hybrid DFT (HSE06) gives the (010) surface of CaAl2O4 (P21/m) (ending in CaAl2O4 over CaAl2O4, from the bulk band edges) an ionization potential of 6.3 eV.